BiMoAs (C2/m) was studied in r²SCAN, where its volume equals 23.3 Å³/atom.
TiTe2 (titanium ditelluride) (Fd-3m) was studied in LDA, where its density of states within about 0.4 eV of the Fermi level equals 0.521 states/eV per atom.
Within PET-MAD-S 1.6 (machine-learned potential), InSrF6 (Fm-3m) is found to have a lowest optical phonon at the zone centre (negative if imaginary) of -43.69 cm⁻¹.
Within LDA, TiAgCuSn (F-43m) is found to have a formation energy of 0.00 eV/atom.
Within HSE06, Hg4PbSe4Te (I-4m2) is found to have a theoretical band gap of 0.54 eV.
Within PBEsol0, B2Ga2Al3P7 (R3m) is found to have a theoretical smallest direct gap of 2.586 eV.
Ti2Rh (I4/mmm) (-3.6% biaxial strain in the (001) plane, other dimensions held) was studied in HSE06 (remark: without LO-TO splitting), where its highest zone-center phonon frequency equals 396 cm-1.
Within r2SCAN+SOC, PtV4 (R-3m) is found to have a volume of 13.5 Å³/atom.
Within revTPSS, Pb2RuBaO6 (R-3) is found to have a net magnetic moment of 0.20 μB/atom.
Within HSE06, MgRbP (P4/nmm) (fixed KMgP cell) is found to have a theoretical band gap of 2.40 eV.
Within r²SCAN, MgGa2SiN4 (I-42m) (+3% biaxial strain in the (001) plane, other dimensions held) is found to have an energy relative to the unstrained cell of 24.57 meV/atom and a mean in-plane stress, positive in tension of 11.50 GPa.
Ir4YMg (F-43m) was studied in PBEsol, where its volume equals 16.9 Å³/atom.
Within r2SCAN+D3(BJ)-ATM, TaRb3Se2Po2 (Fmm2) is found to have a mean electronic relative permittivity of 4.373 and a long-wavelength refractive index (mean over directions) of 2.091.
Within r²SCAN, Al2Ga2PSb3 (P3m1) (remark: doubtful: the gap is so narrow that the bands may be inverted) is found to have a hole mass (harmonic mean over directions) of 0.166 m_e.
MgCdZn3S5 (R3m) was studied in BLYP, where its formation energy equals -1.02 eV/atom.
AgYS2 (P2/m) was studied in PET-OMAD-S (machine-learned potential) (remark: without LO-TO splitting), where its highest zone-center phonon frequency equals 310 cm-1.
Within HSE06, Sn2CGe (P6_3mc) is found to have a density of states within about 0.2 eV of the Fermi level of 0.126 states/eV per atom, a shear modulus (Hill average) of 44.49 GPa, a Young's modulus (Hill average) of 112.3 GPa, an elastic constant C11 of 132.4 GPa, an elastic constant C12 of 53.04 GPa and an elastic constant C13 of 39.16 GPa.
TiV5W2 (I4/mmm) was studied in HSE06, where its formation energy equals 0.01 eV/atom.
Ga2Au2ScSr (P-3m1) was studied in HSE06 (remark: without LO-TO splitting), where its highest zone-center phonon frequency equals 222 cm-1.
Within mBEEF, Zn2TeSe (Cm) (+2.4% biaxial strain in the (001) plane, other dimensions held) is found to have a theoretical smallest direct gap of 1.512 eV. In experiments on unstrained ZnSe0.5Te0.5 (alloy, F-43m), the band gap is 2.12 eV.
Within PBEsol, PbScIO6 (P312) is found to have a mean electron effective mass of 0.69 m_e.
CuMo2Nb (Ama2) was studied in HSE06, where its theoretical band gap equals 0.00 eV.
Pt2ZnSi2 (C2/m) was studied in PET-OMat-S (machine-learned potential), where its volume equals 16.4 Å³/atom.
Within PET-OMAD-S (machine-learned potential), Ga2La6NO (Fm-3m) is found to have a volume of 25.1 Å³/atom.